Computed values

With r2SCAN+rVV10, we obtain for P63/mmc Er(0001) on P-3m1 SrMg2N2(0001) a closest atomic contact across the interface of 2.67 Å and a dipole-induced potential shift at the interface of 2.16 eV.